Q: What does DFT-r2SCAN give for Mg1 N4 Ta2 (space group Cmcm)?
A: The shortest Ta–N bond length is 1.97 Å and the shortest Mg–N bond length is 2.15 Å.

Task: estimate the r2SCAN+rVV10 result for Cs2 Hg3 S8 Sn2 (space group P-1).
Answer: shortest Hg–S bond length 2.35 Å, shortest Sn–S bond length 2.39 Å and shortest Cs–S bond length 3.56 Å